[r2SCAN meta-GGA] cubic Cs2PF6 (space group No. 225): atomic volume = 20.0 Å³/atom
[r2SCAN+D3(BJ)] LaZnGeI (space group R-3m): formation energy = -1.10 eV per atom
[rev-vdW-DF2] Y2Sc2O (space group P4/mmm), at 6 GPa: atomic volume = 19.7 Å³/atom
[MACE-MPA-0 (machine-learned potential)] orthorhombic W3CrB4 (space group No. 44), -1.5% uniaxial strain along [100]: atomic volume = 9.9 Å³/atom
[GFN1-xTB (tight binding)] cubic HfSi5N8 (space group No. 216) (remark: doubtful): effective mass of electrons = 5.00 m₀
[PBEsol+DMFT] hexagonal FePdS2 (space group No. 187), at 8 GPa: calculated energy gap = 0.00 eV
[r2SCAN meta-GGA] khatyrkite (Al2Cu): formation energy = -0.16 eV per atom; vs experiment: formation enthalpy = -40.2 kJ/mol (θ)
[PET-OMat-S (machine-learned potential)] CdHg5S2Te4 (space group P3m1): c44 = 12.01 GPa, Poisson's ratio from the Hill-averaged bulk and shear moduli = 0.337, longitudinal wave velocity of the polycrystalline aggregate = 2.772 km s⁻¹, S-wave velocity of the polycrystalline material = 1.375 km s⁻¹, Debye temperature Θ_D from the average sound velocity = 142.6 K
[TM] tetragonal TaRu5Al4 (space group No. 123): electronic density of states near the Fermi level (within about 0.2 eV) = 0.596 states/eV per atom
[DFT (PBEsol)] monoclinic MoMnCl5 (space group No. 15): formation energy = -0.89 eV per atom
[DFT-LDA] tetragonal FePd6Sb (space group No. 123), +1.5% biaxial strain in the (001) plane: atomic volume = 14.7 Å³/atom
[HSE06 hybrid DFT] rhombohedral YGaCl6 (space group No. 148), on the lattice of BiGaCl6: calculated energy gap = 4.31 eV
[PET-OMat-S (machine-learned potential)] triclinic NiGeO2 (space group No. 1): bulk modulus K = 74 GPa
[r2SCAN meta-GGA] tetragonal Be2CuScTe4 (space group No. 121): Debye temperature Θ_D from the average sound velocity = 220.6 K
[evGW@r2SCAN] monoclinic Ca3V2O8 (space group No. 12), -0.75% uniaxial strain along [010]: calculated direct band gap = 7.193 eV; vs experiment: unstrained Ca3V2O8 (R3c): optical gap = 3.5 eV (fundamental absorption boundary, optical absorption)
[DFT (PBEsol)] tetragonal RbMg4Bi3 (space group No. 123): lowest optical phonon frequency at Γ (imaginary shown as negative) = 41.81 cm^-1